Q: What does r²SCAN give for IrSbS (space group No. 29)?
A: The electron density of states mass is 0.68 m_e, the effective density of conduction states at 300 K is 1.4e+19 per cm³, the distance to the next conduction band is 0.50 eV, the hole mass is 0.72 m_e, the hole density of states mass is 1.9 m_e and the effective density of valence states at 300 K is 6.6e+19 per cm³.

Q: What does r²SCAN+rVV10 give for C₁₀H₁₂Cl₂O₄ (space group No. 14)?
A: The electron density of states mass is 4.6 m_e, the effective density of conduction states at 300 K is 2.5e+20 per cm³, the distance to the next conduction band is 0.28 eV, the hole mass is 14 m_e, the hole density of states mass is 11 m_e and the effective density of valence states at 300 K is 8.7e+20 per cm³.

Q: What does r²SCAN give for Eu(OH)₃ (europium hydroxide) (space group No. 176)?
A: The electron density of states mass is 20 m_e, the effective density of conduction states at 300 K is 2.3e+21 per cm³, the distance to the next conduction band of its spin is 0.00 eV, the distance to the conduction bottom of the other spin is 3.73 eV, the hole mass is 4.2 m_e and the hole density of states mass is 4.7 m_e.

Q: What does r²SCAN+U give for BiCr₂TaO₈ (space group No. 65)?
A: The electron density of states mass is 0.63 m_e, the effective density of conduction states at 300 K is 1.3e+19 per cm³, the distance to the next conduction band of its spin is 1.05 eV, the hole mass is 3.4 m_e, the hole density of states mass is 5.7 m_e and the effective density of valence states at 300 K is 3.4e+20 per cm³.

Task: estimate the r²SCAN result for Y₄Al₄O₁₁ (space group No. 6).
Answer: electron density of states mass 2.7 m_e, effective density of conduction states at 300 K 1.1e+20 per cm³, distance to the next conduction band 0.71 eV, hole mass 1.2 m_e, hole density of states mass 1.2 m_e and effective density of valence states at 300 K 3.5e+19 per cm³

Q: What does r²SCAN give for Na₃PaPu₂N₆ (space group No. 12)?
A: The electron density of states mass is 4.5 m_e, the effective density of conduction states at 300 K is 2.4e+20 per cm³, the distance to the next conduction band of its spin is 0.38 eV, the hole mass is 1.7 m_e, the hole density of states mass is 7.3 m_e and the effective density of valence states at 300 K is 4.9e+20 per cm³.

Q: What does r²SCAN give for Sr₄Pd₄O₁₁ (space group No. 6)?
A: The electron density of states mass is 4.3 m_e, the effective density of conduction states at 300 K is 2.3e+20 per cm³, the distance to the next conduction band is 0.14 eV, the hole mass is 3.0 m_e, the hole density of states mass is 3.5 m_e and the effective density of valence states at 300 K is 1.7e+20 per cm³.

Q: What does r²SCAN+rVV10 give for NaPaBr₆ (space group No. 12)?
A: The electron density of states mass is 35 m_e, the effective density of conduction states at 300 K is 5.3e+21 per cm³, the distance to the next conduction band is 0.16 eV, the hole mass is 4.5 m_e, the hole mass within layers is 4.1 m_e and the hole density of states mass is 7.1 m_e.

Q: What does r²SCAN give for Ca₂SnGeN₄ (space group No. 31)?
A: The electron density of states mass is 0.23 m_e, the effective density of conduction states at 300 K is 2.8e+18 per cm³, the distance to the next conduction band is 1.97 eV, the hole mass is 3.4 m_e, the hole density of states mass is 6.4 m_e and the effective density of valence states at 300 K is 4.1e+20 per cm³.

Task: estimate the r²SCAN+rVV10 result for Ag₃TaSe₃S (space group No. 160).
Answer: electron density of states mass 0.93 m_e, effective density of conduction states at 300 K 2.3e+19 per cm³, distance to the next conduction band 0.34 eV, hole mass 0.86 m_e, hole density of states mass 0.91 m_e and effective density of valence states at 300 K 2.2e+19 per cm³

Task: estimate the r²SCAN result for CaAg₂(SeO₃)₂ (space group No. 12).
Answer: electron density of states mass 0.80 m_e, effective density of conduction states at 300 K 1.8e+19 per cm³, distance to the next conduction band 2.26 eV, hole mass 2.1 m_e, hole density of states mass 3.1 m_e and effective density of valence states at 300 K 1.4e+20 per cm³

Task: estimate the r²SCAN result for KLuFeS₃ (space group No. 8).
Answer: electron density of states mass 6.4 m_e, effective density of conduction states at 300 K 4e+20 per cm³, distance to the next conduction band of its spin 0.13 eV, distance to the conduction bottom of the other spin 0.20 eV, hole mass 13 m_e and hole density of states mass 4.0 m_e

Task: estimate the r²SCAN+rVV10 result for AuSe₆Br₂ (space group No. 2).
Answer: electron density of states mass 4.2 m_e, effective density of conduction states at 300 K 2.2e+20 per cm³, distance to the next conduction band of its spin 0.77 eV, hole mass 1.7 m_e, hole density of states mass 3.8 m_e and effective density of valence states at 300 K 1.8e+20 per cm³

Task: estimate the r²SCAN+rVV10 result for Bi₄Te₃S₃ (space group No. 160).
Answer: electron density of states mass 0.34 m_e, effective density of conduction states at 300 K 5.1e+18 per cm³, distance to the next conduction band 0.63 eV, hole mass 0.90 m_e, hole density of states mass 2.0 m_e and effective density of valence states at 300 K 7.1e+19 per cm³

Q: What does r²SCAN+rVV10 give for C12H23NO6 (space group P1)?
A: The electron density of states mass is 17 m_e, the effective density of conduction states at 300 K is 1.8e+21 per cm³, the distance to the next conduction band is 0.49 eV, the hole mass is 8.3 m_e, the hole density of states mass is 8.6 m_e and the effective density of valence states at 300 K is 6.3e+20 per cm³.

Task: estimate the r²SCAN+rVV10 result for BaSn₂Te₃ (space group No. 26).
Answer: electron density of states mass 0.32 m_e, effective density of conduction states at 300 K 4.6e+18 per cm³, distance to the next conduction band 0.51 eV, hole mass 0.84 m_e, hole density of states mass 2.2 m_e and effective density of valence states at 300 K 8.4e+19 per cm³

Q: What does r²SCAN+rVV10 give for LiTlAgCl₃ (space group No. 11)?
A: The electron density of states mass is 1.1 m_e, the effective density of conduction states at 300 K is 3e+19 per cm³, the distance to the next conduction band is 0.57 eV, the hole mass is 3.7 m_e, the hole density of states mass is 8.1 m_e and the effective density of valence states at 300 K is 5.8e+20 per cm³.

Q: What does r²SCAN give for Rb₂Hf₆O₁₃ (space group No. 12)?
A: The electron density of states mass is 0.62 m_e, the effective density of conduction states at 300 K is 1.2e+19 per cm³, the distance to the next conduction band is 0.34 eV, the hole mass is 11 m_e, the hole density of states mass is 12 m_e and the effective density of valence states at 300 K is 1e+21 per cm³.

Task: estimate the r²SCAN+rVV10 result for C₁₀H₁₈N₄O₆ (space group No. 2).
Answer: electron density of states mass 9.8 m_e, effective density of conduction states at 300 K 7.7e+20 per cm³, distance to the next conduction band 0.01 eV, hole mass 15 m_e, hole density of states mass 8.8 m_e and effective density of valence states at 300 K 6.6e+20 per cm³

Q: What does r²SCAN give for Al₄TiO₈ (space group No. 12)?
A: The electron density of states mass is 6.8 m_e, the effective density of conduction states at 300 K is 4.5e+20 per cm³, the distance to the next conduction band is 0.90 eV, the hole mass is 5.9 m_e, the hole density of states mass is 7.7 m_e and the effective density of valence states at 300 K is 5.4e+20 per cm³.

Task: estimate the r²SCAN+U+rVV10 result for Tl2MoBr4Cl2 (space group C2/m).
Answer: electron density of states mass 2.1 m_e, effective density of conduction states at 300 K 7.9e+19 per cm³, distance to the next conduction band of its spin 1.30 eV, hole mass 1.4 m_e, hole density of states mass 1.4 m_e and effective density of valence states at 300 K 4.4e+19 per cm³

Task: estimate the r²SCAN+rVV10 result for hydrazine borane (BN₂H₇).
Answer: electron density of states mass 0.77 m_e, effective density of conduction states at 300 K 1.7e+19 per cm³, distance to the next conduction band 0.32 eV, hole mass 6.4 m_e, hole density of states mass 7.5 m_e and effective density of valence states at 300 K 5.2e+20 per cm³

Task: estimate the r²SCAN+U result for Ca₃Fe₃SbSi₂O₁₄ (space group No. 150).
Answer: electron density of states mass 5.2 m_e, effective density of conduction states at 300 K 3e+20 per cm³, distance to the next conduction band of its spin 0.14 eV, distance to the conduction bottom of the other spin 0.18 eV, hole mass 15 m_e and hole density of states mass 8.2 m_e

Task: estimate the r²SCAN result for LiAg₂GaF₆ (space group No. 14).
Answer: electron density of states mass 0.49 m_e, effective density of conduction states at 300 K 8.6e+18 per cm³, distance to the next conduction band 2.83 eV, hole mass 8.4 m_e, hole density of states mass 21 m_e and effective density of valence states at 300 K 2.5e+21 per cm³